- monoclinic hafnium oxide (space group #14), substitutional lutetium on the hafnium site (LuHf), charge +1, spin 1, about C1 symmetry, nucleus: Lu with 7 O at 2.15 to 2.35 Å, part of the defect, 2.35 Å from the atom with the most spin: r2SCAN on HSE06 geometries (remark: a lower, rearranged state exists; the isotropic part lacks core polarization) isotropic ¹⁷⁵Lu hyperfine coupling a -9.93 MHz, anisotropic ¹⁷⁵Lu hyperfine constant b (A∥ = a + 2b) 5.07 MHz